First-principles data

crystal, case, functional, "E_B(Cu 2p3/2) (E_F = 0, calibrated to one experimental line) [eV]", binding energy offset of the copper 2p3/2 photoemission peak from the substrate's own peak [eV]
uncovered (111) face of copper, "surface Cu atom (bonded to 9 Cu, and to C of the adsorbate; 0.1 Å above the adsorbate-free surface's top heavy atom; one of 3 alike) beside intact adsorbed CH2, adsorbate coverage of 1.14 per nm²", RPBE ΔSCF on r2SCAN+rVV10 geometries, 932.73, -0.08